LAK on r2SCAN geometries gives a Zn atom (bonded to 4 O; 3.88 Å from the defect) at an O vacancy holding one H (charge +1; as H on metal; the missing O was bonded to 1 Ga and 3 Zn; nearest metals Ga at 1.8 Å, Zn at 1.9 Å, Zn at 2.9 Å, Zn at 3.1 Å and Ga at 3.3 Å) in a-InGaZnO4 cooled at a rate of 3 × 10¹² K/s (remark: such values missed their lab check; a learned potential made the glass; includes a lasting rearrangement of the glass) a quadrupole coupling C_Q of ⁶⁷Zn of 19.8 MHz.